Calculated properties

Within DFT-PBE, the (10-10) facet of 4H-SiC (H-passivated thin film, t = 10.7 Å) is found to have a VBM depth below vacuum of 5.00 eV. An iodine substitutional on sulfur in trigonal CdZnSSe in P3m1, No. 156 (-1% biaxial strain in the (0001) plane (indexed on the ordered cell), 1 in 9) was studied in DFT-PBE, where its cell parameter a equals 4.079 angstrom, its cell length c equals 6.976 angstrom, its doped-site bond distance d_avg, averaged over the 4 nearest neighbours equals 2.929 angstrom and its relative change in volume per atom equals 2.409 %. Within optB88-vdW, orthorhombic Ti2TaNbO8 in Immm, No. 71 is found to have a V/N of 11.3 Å^3/atom. Within DFT-PBEsol, tetragonal ordered Ga0.75Al0.25As in P-4m2, No. 115 (at a (001) biaxial strain of +1%) is found to have a cell parameter a of 4.066 angstrom and a cell length c of 11.15 angstrom.